Within ωB97X-D3(BJ), the gas-phase oxidative addition Rh(MeCp) + SiHCl3 → RhH(SiCl3)(MeCp) is found to have a Hirshfeld partial charge on the Rh atom of the first reactant of 0.23 e, an internuclear distance of the reacting Si–H bond in the second reactant of 1.47 Å, a MBO of the reacting Si–H bond in reactant 2 of 0.94 and a Hirshfeld charge on Si in the second reactant of 0.35 e.
Within ωB97X-D3(BJ), the gas-phase oxidative addition RhCp + PH3 → RhH(PH2)Cp is found to have a Hirshfeld partial charge on the Rh atom of the first reactant of 0.23 e, an internuclear distance of the reacting P–H bond in the second reactant of 1.42 Å, a MBO of the reacting P–H bond in reactant 2 of 0.98 and a Hirshfeld charge on P in the second reactant of 0.02 e.